We ran PBEsol on the tantalum vanadium oxide Ta3VO10 (space group Pm) ((001)-plane biaxial strain: +0.8%) (remark: doubtful: the cells may differ in a second way, such as a distortion that only some of them made, so their differences needn't come from the stated change) and found that its lattice constant c is 12.64 Å, its density is 6.629 g/cm³, its mean distance to the nearest neighbour is 1.862 Å, its shortest distance from Ta to its first shell of neighbours is 1.850 Å, its longest distance from Ta to its first shell of neighbours is 2.225 Å and its strain normal to the (001) plane is -0.596 %.
We ran PBEsol on the sodium bismuth niobium oxide Na2BiNbO6 (space group R3) (remark: doubtful) and found that its lattice constant c is 13.85 Å.
We ran rVV10 on TiPBr (space group P-6m2) ((0001)-plane biaxial strain: -1.5%) (remark: doubtful) and found that its lattice constant c is 12.05 Å.
We ran PBE on RbO3Br (space group R3m) (remark: doubtful) and found that its lattice constant c is 8.686 Å. In experiments on it, a = 6.218, c = 8.099 Å.
When the lanthanum bismuth aluminum oxide LaBiAl2O6 (space group R32) (under an applied pressure of 7.5 GPa) is calculated with PBEsol (remark: doubtful), the lattice constant c is 12.84 Å.
We ran PBE+D3(BJ) on LiGaSSe (space group P-6m2) (remark: doubtful) and found that its lattice constant c is 16.34 Å and its mean distance from the Li site to its 4 nearest neighbours is 2.571 Å.
We ran PBE on the copper manganese phosphide CuMnP (space group P4/nmm) (uniaxial strain ∥ [100]: +1.2%) and found that its lattice constant c is 6.156 Å, its density is 6.571 g/cm³, its mean distance to the nearest neighbour is 2.308 Å, its shortest distance from Mn to its first shell of neighbours is 2.247 Å, its longest distance from Mn to its first shell of neighbours is 2.247 Å and its mean transverse strain is -0.272 %.
When the barium zirconium niobium oxide Ba2ZrNbO6 (space group P4/mmm) ((100)-plane biaxial strain: -2.4%) is calculated with PBEsol, the lattice constant c is 8.068 Å, the density is 6.777 g/cm³, the mean distance to the nearest neighbour is 2.181 Å, the shortest distance from Zr to its first shell of neighbours is 2.013 Å, the longest distance from Zr to its first shell of neighbours is 2.093 Å and the strain normal to the (100) plane is 1.463 %.